Computed values

Formula	Symmetry	System	Method	Remark	Result
Si-I	-	bismuth–platinum defect pair (Bi_Si–Pt_Si), charge state 0, total spin 1/2, point group approx. Cs	PBEsol on HSE06 geometries	the ground state is unsure	net unpaired spin on all bismuth atoms combined 0.10 electrons; net unpaired spin on all platinum atoms combined 0.17 electrons; net unpaired spin on all silicon atoms combined 0.73 electrons
vitreous GeSe	-	reaction Ge-Ge + H2 → Ge-H + H-Ge of one molecule with one Ge-Ge bond, mean of representative bonds, n = 3	r2SCAN+rVV10	barely checked against measurements; a learned potential made the glass; probably about 0.2 eV too low, to judge by coupled cluster on molecules; many such bonds gave no path; a higher saddle may lie on the way; at some sites it includes a lasting rearrangement of the glass	ETS (vs. free gas + empty glass) 1.37 eV
gas-phase ion-pair formation e⁻ + GaMe2(hmds) → GaMe2⁺ + hmds⁻ + e⁻	-	hmds: bis(trimethylsilyl)amido	PBE0-D3(BJ)//ωB97X-D3(BJ)	not checked against measurements	thermodynamic energy threshold E_thr at 0 K 7.47 eV
In-doped polar orthorhombic ZrO₂ (Pca2₁) with In on 6.25% of cation sites and charge-compensating vacancies on 1.56% of O sites	-	(001)-oriented film at -2% epitaxial strain, biaxial, one Zr₃₀In₂O₆₃ special quasirandom structure, uniform switching in which polar layers become spacers and vice versa	PBEsol	the same calculation in r2SCAN+rVV10 missed its lab check; real films switch at far lower fields	intrinsic coercive field from max. dE/dP along the path, forward switching 7.9 MV/cm; backward intrinsic coercive field (maximum-slope estimate from the switching path) 6.8 MV/cm
V_O–N complex near the SiO₂/polar Al₀.₂₅Ga₀.₇₅N interface	-	within amorphous SiO₂, 1.0 Å from interface 1 (Al₀.₂₅Ga₀.₇₅N (0001), metal face, against SiO₂)	HISS	one site in one model; includes a wider rearrangement of the stack; not checked against measurements	energy of reaction for passivation, with the atomic chemical potential fixed by N₂ molecules and EF at the centre of the Al₀.₂₅Ga₀.₇₅N band gap (negative if energy is released) 0.34 eV; passivation energy ΔE_pass with NH₃ as precursor and 3/2 H₂ as by-product (negative = exothermic), EF at midgap of Al₀.₂₅Ga₀.₇₅N 1.57 eV
reaction Ru(Me-amd)2(CO)2* → Ru(Me-amd)(CO)2* + Me-amd* on Ru(0001) precovered with 5.0 O per nm²	-	1.59 nm² cell, Me-amd: N,N'-dimethylacetamidinate	rev-vdW-DF2	-	TS Ru···N distance (bond cleavage) 3.06 Å; modulus of the imaginary harmonic frequency of the transition structure on a rigid slab 44 1/cm; net QTAIM charge on the adsorbate in the transition state -0.74 e; change in forward activation energy on including zero-point energy -0.04 eV
TiAl₃	#139	free-standing 0.43 nm diameter [001] nanowire, D0_22, 8-atom repeat unit (Al₆Ti₂)	r2SCAN	partly reconstructed from the ideal cut; magnetic here, unlike the bulk, perhaps spuriously; another spin state competes	electronic density of states at the Fermi energy, N(EF) 0.392 states/(eV atom)
diamond(100)-(2×1), with one H on each dimer atom, after replacing 15.8 H per nm² by Br	-	cell area 1.01 nm²	r2SCAN+rVV10	a rebuilt layer, which a real surface needn't reach; from a provisional projection	mean ICOHP before the modification step for the back bonds to carbon that remain intact, at a lifted surface carbon atom bonded to 1 of the added bromine atoms -10.65 eV; mean ICOHP of unbroken backbonds to C after surface modification (lifted surface C bound to 1 of the added Br atoms) -15.61 eV
pristine (0001) facet of Co	-	ordered monolayer of the carboxylic acid C12H22O2 (R-COOH → RCOO* + ½ H2, R = undec-10-enyl), packing density 3.81 molecules/nm², 1 per supercell	rev-vdW-DF2	this kind of calculation missed its lab check; such tilts were far too large	θ_tilt of the chains (vs surface normal) 47 deg
alpha-cristobalite SiO₂ (101) surface carrying 4.9 × 10¹⁴ single silanols/cm²	-	band of the Si-O stretch of OH bonded to In and Si (one mode per cell) at the reacting site after the step O-SiMe3* + InMe3 → O-InMe2* + SiMe4 (earlier: SiMe3(NMe2) binds at O-H and loses NMe2 as HNMe2), simulation cell of 1.6 nm²	r2SCAN+rVV10	not checked against measurements; the product may have lower forms	IR intensity per cell from the dynamic dipole normal to the surface 61 km/mol
amorphous Ga-Zn oxide (Ga:Zn = 1:1)	-	O atom (bonded to 1 Ga and 3 Zn; 2.92 Å from the defect) at an O vacancy with one H 2.2 Å away (charge -1; as H on metal; the missing O was bonded to 1 Ga and 3 Zn; the metals nearest to the vacant site are Ga at 1.5 Å, Zn at 1.7 Å, Zn at 1.8 Å, Zn at 2.0 Å and Ga at 3.3 Å)	r2SCAN	not checked against measurements; a learned potential made the glass; metals trap two of the electrons; without the cell's charged background, about 0.2 eV higher per unit of positive charge; with the core hole its sign may differ	initial-state O 1s core-level binding energy shift relative to the O average in the defect-free film -0.47 eV; initial-state O 1s core-level binding energy shift relative to the same atom in the defect-free structure 0.03 eV
[SrBr(H₂O)₆]+ (solvent: water)	-	seven-coordinate pentagonal bipyramid, singlet spin state	ωB97M-V/SMD//B3LYP-D4 with no outer waters	-	IAO net charge q(Sr) 1.77 e; Br ligand charge (IAO) -0.92 e; average IAO charge per water ligand 0.03 e; maximum hydrogen IAO charge 0.427 e
second transition state (TS2) on the pathway in which HF₂⁻ attacks In(NH₂)₂(NH₃)-NHIn(NH₂)₂(NH₃) (a cluster representing InN) in water and breaks its In–N bond	-	3 further explicit waters, etchant at 1 mol/L, a path on which the metal first binds the new group; at this point: In-N breaks	ωB97M-V/SMD//B3LYP-D4	-	WBI of the In–N bond to the leaving group 0.10; central In atomic charge (IAO) 1.49 e; IAO partial charge of the leaving nitrogen atom -1.05 e
bare germanium (001) surface with a 2×1 reconstruction	-	band of the Si-H stretch of SiH bonded to two Cl and Ge (one mode per cell) at the reacting site after the step SiH2Cl2(g) → SiHCl2* + H* (at the two atoms of one dimer (bare Ge and bare Ge)), simulation cell of 2.6 nm²	PBEsol	not checked against measurements; the product may have lower forms	IR intensity per cell from the dynamic dipole normal to the surface 0.9 km/mol
the reaction HiPr-amd* → iPr-amd* + H* on Al/Cu-terminated η2-CuAl(001) (axes b < c < a)	-	HiPr-amd: N,N'-diisopropylacetamidine, iPr-amd: N,N'-diisopropylacetamidinate	harmonic transition-state theory on RPBE//rev-vdW-DF2	the barrier may be far too high, as the path may not begin at the reactant's lowest pose	log10 of the forward rate constant in s⁻¹ at 200 °C 5.7; log10 of the forward rate constant in s⁻¹ at 300 °C 7.2; log10 of the forward rate constant in s⁻¹ at 400 °C 8.3; log10 kb (s⁻¹ per site, unit coverages) at 300 °C -0.4; log10 of the fraction of gas-phase collisions with the surface that lead to reaction at 300 °C -11.9
hydrolytic cleavage of the silicon–oxygen bond of the SiO₂ model compound Si(OSiH₃)(OH)₂-OSiH₃ by H₃O⁺ in aqueous acid	-	no added explicit waters, c(etchant) = 1 mol dm⁻³, via an associative pathway	ωB97M-V/C-PCM//B3LYP-D4	this method missed its lab check; with so few waters the barrier may be far off	Gibbs energy of activation at 25 °C taken as the largest increase from the reactants or any preceding minimum 57.9 kJ/mol; log10(k_Eyring/s⁻¹) per bond at 25 °C with 1 mol/L etchant 2.6
alpha-Al₂O₃	-	yttrium–oxygen defect pair (Y_Al–Oᵢ), charge +2, spin 1, about C1 symmetry, nucleus: O with 1 O at 1.38 Å, 1 Al at 1.81 Å and 1 Y at 2.37 Å, part of the defect, 3.97 Å from the atom with the most spin	DD-PBE0 on HSE06 geometries	-	a_iso(¹⁷O) -67.2 MHz; anisotropic ¹⁷O hyperfine coupling constant b (A∥ = a + 2b) -24.8 MHz; ¹⁷O quadrupolar coupling constant CQ -17.4 MHz; Voronoi atomic spin population ρ 0.273 electrons
α-GaN	-	beryllium–hydrogen defect pair (Be_Ga–Hᵢ), charge 0, atom: Be with 3 N at 1.70 Å, part of the defect	r2SCAN	-	QTAIM atomic charge of Be in the ground state 1.69 e
gas-phase formation of TaBr₂Cl₃ and HBr from TaBr₃Cl₂ and HCl by protonolysis	-	-	ωB97X-D3(BJ)	-	new Ta–Cl bond length in the first product 2.31 Å; Ta-Cl Mayer BO (bond formed, product 1) 1.16; Hirshfeld atomic charge of tantalum in product 1 0.55 e; H–Br internuclear separation for the new bond in the second-listed product 1.42 Å; MBO(H–Br) for the new bond in the second product 0.99
gaseous Ru(CO)3(OH2)	-	name: aquatricarbonylruthenium	ωB97M-V//ωB97X-D3(BJ)	not checked against measurements; unsure, as CCSD(T) disagrees	adiabatic ionisation potential (AIP) 6.59 eV
AlCo	#221	free-standing 1.47 nm diameter [111] nanowire, wire stoichiometry Al₃₇Co₃₇, 74 atoms in the 1D unit cell	RPBE on rescaled PBEsol geometries	functionals differ widely on its moments	highest atom-resolved magnetic moment 0.77 μ_B; lowest site magnetic moment (largest moment taken as positive) -0.04 μ_B; signed sum of atomic magnetic moments in the 74-atom cell 12.98 μ_B
β-Si₃N₄(0001) functionalized with 6.0 NH₂ and 6.0 NH per square nanometer	-	reaction N-H* + Al(OiPr)3 → N-Al(OiPr)2* + iPrOH (first ligand exchange), simulation cell of area 1.50 nm²	HSE06-D3(BJ)//r2SCAN+rVV10	-	slab LUMO energy relative to vacuum after the reaction step (any gaseous product removed) -0.82 eV
adsorbed HCp on the (110) surface of RuAl terminated by both aluminum and ruthenium	-	-	optB88-vdW//rev-vdW-DF2	the same calculation in rev-vdW-DF2 missed its lab check on binding energies	ΔG of adsorption at 200 °C and a pressure of 10 Pa, harmonic adsorbate model -0.58 eV; ΔG of adsorption at 300 °C and a pressure of 10 Pa, harmonic adsorbate model -0.30 eV; ΔG of adsorption at 400 °C and a pressure of 10 Pa, harmonic adsorbate model -0.03 eV
ZrSiO₄	#141	fluorine–fluorine defect pair (F_O–F_O), charge +1, spin 1/2, about C2 symmetry, nucleus: O with 1 Si at 1.63 Å and 2 Zr at 2.16 to 2.24 Å, 2.24 Å from the atom with the most spin, mean of 2 alike	DD-PBE0 on HSE06 geometries	this charge is never the stable one	a_iso(¹⁷O) 1.39 MHz; anisotropic ¹⁷O hyperfine coupling constant b (A∥ = a + 2b) -0.69 MHz; ¹⁷O quadrupolar coupling constant CQ -3.09 MHz; Voronoi atomic spin population ρ 0.009 electrons